Calculated properties

Q: What does r²SCAN+D3(BJ) give for a (10-10)-oriented wurtzite AlAs surface (P63mc, hexagonal) (3.5 Å film)?
A: The electron affinity is 3.05 eV.
In the lab, AlAs (zincblende, F-43m) shows an electron affinity of 3.5 eV (298 K).

Q: What does DFT (PBEsol) give for Al4AsP3 (P-43m) (remark: doubtful)?
A: The mean electronic relative permittivity is 8.609 and the long-wavelength refractive index (mean over directions) is 2.934.

Q: What does DFT (PBEsol) give for a (001)-oriented HfGeO4 surface (P2/c, monoclinic) (7.4 Å film)?
A: The electron affinity is 3.16 eV.

Task: estimate the DFT (PBE) result for the (11-20) surface of InGaNSb (R3m) (5.8 Å film) (remark: doubtful: it includes the strain energy of another functional's geometry).
Answer: surface energy 0.38 J/m²

Task: estimate the PBE+D3(BJ) result for a two-dimensional (2D) nanosheet of 3R-TaSe2 (4 layers).
Answer: mean distance to the nearest neighbour 2.597 Å, height between the outermost atoms 22.23 Å and mean spacing of the layers 6.287 Å

Q: What does DFT (PBEsol) give for Sc3InGa2N6 (C2/m, monoclinic)?
A: The mean electronic relative permittivity is 9.072 and the long-wavelength refractive index (mean over directions) is 3.012.

Task: estimate the DFT (PBE) result for ordered TiCoSb0.25As0.75 (P-43m, cubic).
Answer: shear modulus (Hill average) 84.36 GPa, Young's modulus (Hill average) 214.3 GPa, highest zone-centre vibration of the computed cell 312.6 cm⁻¹, energy of mixing from TiCoSb and TiCoAs in the F-43m structure 25.12 meV/atom, Poisson's ratio (Hill average) 0.270 and longitudinal speed of sound in a polycrystal 6.187 km/s

Q: What does PBE+D3(BJ) give for a sheet of CdCl2 (R-3m) (3 layers)?
A: The cleavage energy is 0.20 J/m².

Q: What does DFT (PBEsol) give for a (11-20)-oriented PbGe surface (P3m1, trigonal) (5.8 Å film)?
A: The mean distance to the nearest neighbour is 2.773 Å, the distance between the film's outermost nuclei is 4.755 Å and the shortest distance between two atoms is 2.507 Å.

Q: What does r²SCAN+D3(BJ) give for NbWS2Se2 (Cm, monoclinic)?
A: The volume is 19.7 Å³ per atom.

Q: What does PET-MAD-S 1.6 (machine-learned potential) give for the (111) surface of Cr (Im-3m) (11.4 Å film)?
A: The surface energy is 3.87 J/m².
Experimentally, Cr (bcc, Im-3m) has a mean surface energy of 2.32 J/m² (best value, extrapolated to 0 K).

Task: estimate the revPBE result for a (001)-oriented α-Sn surface (5.0 Å film, hydrogen-capped).
Answer: ionization potential 5.34 eV

Task: estimate the r²SCAN+D3(BJ)-ATM result for a (010)-oriented ordered NbAs0.5P0.5 surface (Imm2, orthorhombic) (8.5 Å film).
Answer: density of states within about 0.2 eV of the Fermi level 0.648 states/eV per atom

Task: estimate the DFT-LDA result for a (010)-oriented Ti2VCN2 surface (Immm, orthorhombic) (4.2 Å film).
Answer: work function 3.47 eV

Task: estimate the PBE+D3(BJ) result for a (10-10)-oriented wurtzite BP surface (8.3 Å film) (remark: doubtful: it includes the strain energy of another functional's geometry).
Answer: surface energy 1.91 J/m²

Q: What does r2SCAN meta-GGA give for As substituting for Si (site 1 of 5) in Si5C (C2/m) (1 in 20) (remark: doubtful: it includes the strain energy of another functional's geometry)?
A: The substitution energy is 0.13 eV.

Task: estimate the EAM (force field) result for TiMoW2Fe8 (P3m1, trigonal).
Answer: shear modulus (Hill average) 92.11 GPa, Young's modulus (Hill average) 242.2 GPa, elastic constant C11 355.3 GPa, elastic constant C12 154.4 GPa, elastic constant C13 149.5 GPa and elastic constant C33 347.4 GPa

Task: estimate the DFT-LDA result for a sheet of 1T-HfSe2 (P-3m1) (1 layer) (remark: doubtful: it includes the strain energy of another functional's geometry).
Answer: formation energy -1.28 eV per atom

Q: What does SevenNet-l3i5 (machine-learned potential) give for ordered Hf0.5Ti0.5Ta2NbC4 (P-1, triclinic)?
A: The volume is 11.3 Å³ per atom.

Task: estimate the B3LYP result for Sn2S3Se (R-3m).
Answer: calculated band gap 1.81 eV

Task: estimate the HSE06@PBE result for a (010)-oriented Al5InP3As3 surface (Cm, monoclinic) (6.0 Å film).
Answer: calculated smallest direct gap 1.058 eV

Q: What does r2SCAN meta-GGA give for a two-dimensional (2D) nanosheet of SbGaSe2Te (R3m, rhombohedral) (1 layer) (remark: doubtful)?
A: The electron affinity is 4.27 eV.

Q: What does PET-OMAD-S (machine-learned potential) give for NbMoN2 (P-6m2, hexagonal)?
A: The volume is 10.1 Å³ per atom.

Q: What does PBE+D3(BJ) give for ordered W0.5Mo0.5Se1.25Te0.75 (P3m1, trigonal)?
A: The lattice constant a is 3.354 Å and the lattice constant c is 26.21 Å.

Task: estimate the HSE06@PBE result for a (110)-oriented cubic InP surface (F-43m, cubic) (4.2 Å film).
Answer: electron affinity 3.39 eV
Measurements on the (110) surface of InP (F-43m) find an electron affinity of 4.38 eV (single crystal, (110) face, photoelectric threshold minus gap).

Task: estimate the rSCAN result for a (010)-oriented In3P2Sb surface (Imm2, orthorhombic) (6.4 Å film) (remark: doubtful: it includes the strain energy of another functional's geometry).
Answer: surface energy 0.70 J/m²

Q: What does rev-vdW-DF2 give for CoI2 (P-3m1, trigonal)?
A: The formation energy is -0.33 eV per atom.
As measured, it has a formation enthalpy of -88.7 kJ/mol (298 K).

Q: What does r²SCAN+rVV10 give for the point defect N_{i}[0] in rock-salt NbC (Fm-3m, cubic) (54-atom cell, C-rich) (remark: doubtful: it includes the strain energy of another functional's geometry)?
A: The formation energy is 3.54 eV.

Q: What does DFT (PBE) give for the point defect Zn_{i}[0] in Hf3ZnN (Cmcm, orthorhombic) (30-atom cell)?
A: The density of states within about 0.4 eV of the Fermi level is 0.561 states/eV per atom.

Task: estimate the DFT (PBE) result for a (111)-oriented NiAg3 surface (Pm-3m, cubic) (4.6 Å film) (remark: doubtful).
Answer: density of states within about 0.2 eV of the Fermi level 0.725 states/eV per atom

Task: estimate the WC result for the (11-20) surface of TaP (P-6m2) (9.9 Å film) (remark: doubtful).
Answer: work function 4.21 eV

Q: What does DFT (PBEsol) give for the (11-20) surface of wurtzite AgBr (P63mc) (13.1 Å film)?
A: The surface energy is 0.06 J/m².